Calculated properties

r2SCAN+U+rVV10 predicts that Mg2MnSnO6 (P63/mcm) has a magnetic moment per atom of 0.0 Bohr magnetons per atom.
PET-MAD, harmonic, on a structure that the potential relaxed and DFT didn't gives PtHf₂S₅ (#164) a wavenumber of the lowest-lying q = 0 optical phonon computed with an ML potential (negative for an unstable mode) of -7 1/cm, a ML-potential frequency of the top Gamma-point phonon excluding the LO shift of 327 1/cm, a lowest vibrational wavenumber among modes that double the unit cell (machine-learned force field, negative when imaginary) of -6 1/cm and a highest phonon frequency from a machine-learned interatomic potential of 337 1/cm.